Calculated properties

[DFT-r2SCAN] calcium silicon nitride (CaSiN2) (space group Cmce): total magnetic moment per atom = 0.00 μB/atom
[r2SCAN+rVV10] BeAlAsTe (space group R3m): bulk modulus = 68 GPa
[HSE06+TS (on r2SCAN+rVV10's structures)] 3R-indium monoselenide, scheme: MBD-FI, parts: layers: HSE06+TS exfoliation energy = 18.3 meV Å⁻²
[r2SCAN+rVV10] LaAlAs2 (space group P21/c): volume per atom = 26.5 Å³ per atom
[DFT-r2SCAN] calcite-type ScBO3 (space group R-3c): E_form = -3.27 eV atom⁻¹
[DFT-r2SCAN] InVO4 (space group Cmmm): total magnetic moment per atom = 0.00 μB/atom
[r2SCAN+rVV10] Ga3Bi5 (space group P2/m): total magnetic moment per atom = 0.00 μB/atom
[r2SCAN+U] AgMoPO4F2 (space group P-1): ρ_calc = 4.55 g/cc, formation energy ΔEcp relative to the most competing phases = 26 meV atom⁻¹, electronic density of states at the Fermi level N(EF) = 0.03 per eV per atom
[DFT-r2SCAN] Cs2Cm2O5 (space group Fmmm): ρ_calc = 6.34 g/cc, formation energy ΔEcp relative to the most competing phases = 126 meV atom⁻¹, E_coh = 4.91 eV atom⁻¹
[r2SCAN+U+rVV10] Rb7Mn2I11 (space group Cc) (remark: the magnetic order is undecided): total magnetic moment per atom = 0.00 μB/atom
[r2SCAN+rVV10] Ti2Ni3As4 (space group P-6m2): E_form = -0.58 eV atom⁻¹
[r2SCAN+U] Sr3MgO4 (space group Pnnm): calculated energy gap = 2.42 eV
[DFT-HSE06] Tl8BaCaTe6 (space group I4/m): calculated minimum direct band gap = 1.09 eV
[DFT-r2SCAN] Lu2MoO5 (space group C2/m) (remark: the magnetic order is undecided): maximum atomic magnetic moment μ_max = 0.14 Bohr magnetons, spontaneous magnetization = 0.04 T, Fermi-level spin polarization magnitude = 42 %, ferromagnetic stabilization energy relative to the lowest competing magnetic order = 2 meV per magnetic atom
[DFT-r2SCAN] YAgO2 (space group P63/mmc): E_form = -2.48 eV atom⁻¹
[DFT-r2SCAN] Pt3AlO2 (space group R-3m) (remark: the magnetic order is undecided): total magnetic moment per atom = 0.12 μB/atom
[r2SCAN+U] CoScZrO5 (space group P4mm): volume per atom = 13.6 Å³ per atom
[r2SCAN+U] ZnNiCoScO5 (space group P3m1): volume per atom = 10.7 Å³ per atom
[r2SCAN+rVV10] CsIn4Bi3 (space group P-3m1): bulk modulus = 27 GPa
[r2SCAN+rVV10] LaAl3Te6 (space group P-1): ρ_calc = 4.94 g/cc, formation energy ΔEcp relative to the most competing phases = 5 meV atom⁻¹, E_coh = 3.91 eV atom⁻¹
[r2SCANh] lithium thiogallate (LiGaS2) (space group I-42d): calculated energy gap = 4.30 eV [measured: LiGaS2 (Pna21): band gap 4.15 eV]
[DFT-r2SCAN] SrCa2In2N4 (space group P-3m1): volume per atom = 17.2 Å³ per atom
[DFT-r2SCAN] Ca3LaGaSb4 (space group P-43n): total magnetic moment per atom = 0.00 μB/atom
[DFT-r2SCAN] TiV2Pd9 (space group P-3m1): bulk modulus = 185 GPa